First-principles data

Crystal & Space group & Case & Functional & Remark & Ionization energy [eV] \\
\hline
SbAt$_3$ & R-3 & freestanding sheet, 1L & v2-sregTM & - & 5.86 \\
CaCuSb(11-20) surface & P6$_3$/mmc & 6.6-Å-thick slab & GAM & - & 4.08 \\
Ag$_4$TeO$_5$(001) surface & I4/m & 7.8-Å-thick slab & HISS & doubtful: this k-mesh is coarse for a metal & 6.92 \\
RbIF & - & slab cut parallel to the (101) plane, slab thickness of about 8 Å, surface indexed in the ordered cell & HISS & - & 5.24 \\